Calculated properties

| crystal | symmetry | case | method | remark | result |
|---|---|---|---|---|---|
| amorphous InGaZnO_x (In/Ga/Zn molar ratio 1/4/1) | - | Ga atom (bonded to 4 O; 3.24 Å from the defect) at an O vacancy holding one H (charge -1; as H on metal; the missing O was bonded to 3 Ga; nearest metals Ga at 1.6 Å, Ga at 1.7 Å, Ga at 2.1 Å, Ga at 3.4 Å and Ga at 3.5 Å) | LAK on r2SCAN geometries | such values missed their lab check; a learned potential made the glass; metals trap two of the electrons, and in HSE06 such forms are almost never as stable as charge +1; the sign means little, as η is near 1 | quadrupole coupling C_Q of ⁷¹Ga 9.8 MHz |
| α-cristobalite SiO2(101) with 4.9 single silanols per nm² | - | surface O atom (bonded to Si, and to Si of the adsorbate; 0.3 Å below the adsorbate-free surface's top heavy atom) beside the adsorbed product of the step O-H* + SiMe(OMe)3 → O-SiMe(OMe)2* + MeOH, coverage 0.61 per nm² | r2SCAN on r2SCAN+rVV10 geometries | the product may have lower forms | Bader charge of O (ground state) -1.63 e; Bader charge of O (with the core hole, counting its charge) -0.91 e |
| gallium arsenide | F-43m | Sn on the Ga sublattice at the As-terminated core of the Frank partial dislocation of vacancy character, b = 1/3⟨111⟩, line direction ⟨110⟩, stacking fault on (111), lowest-energy core structure found, one defect per 16.0 Å of dislocation line | HSE06 on r2SCAN geometries | the same calculation in r2SCAN missed its lab check in Si; includes the potential of a charged line, which depends on the cell | binding energy to the dislocation (positive if they attract, charge +1) 0.38 eV |
| a bilayer of MoSiGeN4 (N-Si-N-Mo-N-Ge-N from the bottom) with its upper layer shifted 5/6 of the cell's long diagonal from AbBcBbA AbBcBbA stacking | - | sites lettered from the bottom, anions in capitals, AbBcBbA BcCaCcB is at 1/3 | r2SCAN+rVV10 | not checked against measurements | energy relative to AbBcBbA BcCaCcB stacking 40.52 meV per unit cell; interlayer spacing between the facing atomic planes 3.202 Å; electrostatic potential step (vacuum above minus below) -1074.3 mV |